crystal, space group, system, theory, remark, result
InAlO3, "R32, no. 155", "neutral Al vacancy (V_Al), 40 atoms per supercell, pure elements as reference", PBEsol, -, formation energy E_f 11.90 eV
calcite-type TiBO3, "R-3c, no. 167", -, PBE, -, net magnetic moment μ 0.20 μ_B/atom
PbSiAs2, "R3m, no. 160", "2D form, 3-layer-thick film", PBE+D3(BJ), -, energy of cleavage 0.27 J/m²
AgCu2AuSn2, "I4mm, no. 107", "(100) facet, film thickness 8.2 Å", PBE+D3(BJ), doubtful: it includes the strain energy of another functional's geometry, surface energy 1.21 J/m²